Computed values

## Zr6RhIn2 (P-62m, no. 189)
r2SCAN results
volume: 22.0 Å³ per atom

## Sc2Fe3Al (P63/mmc)
r2SCAN results
interband ε2 (3 eV): 13
interband ε2 (5 eV): 6.8

## ScVSi (P4/nmm, no. 129)
r2SCAN results
mean interband ε2 from 800 to 2500 nm: 24

## LaIrAl2 (R-3m, no. 166)
r2SCAN results
quadrupole coupling size (Al): 10.8 MHz
highest NQR line (Al): 3.25 MHz

## BaSrPd (C2/m, no. 12)
r²SCAN+rVV10 results
interband ε2 (0.5 eV): 44
interband ε2 (0.75 eV): 27
interband ε2 (1 eV): 20
interband ε2 (1.25 eV): 16
interband ε2 (1.5 eV): 15
interband ε2 (2 eV): 8.0

## Co4B2S6O25 (P-1)
r²SCAN+U results
field gradient Vzz (B): -0.91 ×10²¹ V/m²
field gradient's asymmetry (B): 0.03
quadrupole coupling size (B): 0.894 MHz
highest NQR line (B): 0.447 MHz

## CuGaAl4 (I41/amd, no. 141)
r2SCAN results
reflectance (450 nm): 76 %
reflectance (550 nm): 65 %
reflectance (633 nm): 52 %
reflectance (650 nm): 50 %

## Hf3MnCo2 (P4/mmm, no. 123)
r2SCAN results
sizes of spin moments (with spin-orbit coupling, Mn): 0.30 μB
sizes of spin moments (with spin-orbit coupling, Co): 1.30 μB
net spin moment (with spin-orbit coupling): 1.33 μB per formula unit

## Hf3CSb (Cmcm)
r2SCAN results
plasma frequency: 3.41 eV
rms Fermi velocity: 4.54 ×10⁵ m/s
resistivity times mean free path: 20.1 ×10⁻¹⁶ Ω m²
lowest plasma frequency: 2.52 eV
highest plasma frequency: 4.32 eV
resistivity times mean free path along best axis: 13.1 ×10⁻¹⁶ Ω m²

## V3Cr13 (Amm2, no. 38)
r2SCAN results
mean Bader charge (V): 0.40 e
mean Bader charge (Cr): -0.09 e

## C17H14N2O4 (P-1, no. 2)
r²SCAN+rVV10 results
energy above hull: 243 meV/atom
cohesive energy: 5.18 eV/atom
density: 1.55 g/cm³

## Hf2NbPt (P4/mmm)
r2SCAN results
electrons per atom (filled shells, Hf 5d): 3.0
band centre from the Fermi level (filled shells, Hf 5d): -2.19 eV
electrons per atom (filled shells, Nb 4d): 4.4
band centre from the Fermi level (filled shells, Nb 4d): -1.45 eV
electrons per atom (filled shells, Pt 5d): 8.9
band centre from the Fermi level (filled shells, Pt 5d): -4.13 eV

## Pd2VTe6 (Pnnm, no. 58)
r²SCAN+rVV10 results
volume: 25.0 Å³ per atom

## Li3Tb2YSe6 (C2/m, no. 12)
r2SCAN results
formation energy: -1.96 eV per atom

## K2Mg2Ge2O7 (P-31m, no. 162)
r2SCAN results
electrons per atom (filled shells, O 2p): 5.2
band centre from the valence band top (filled shells, O 2p): -1.76 eV

## BaZrBi2 (R-3m, no. 166)
r²SCAN+rVV10 results
permittivity at 633 nm (ε1): 5.0
permittivity at 633 nm (ε2): 9.7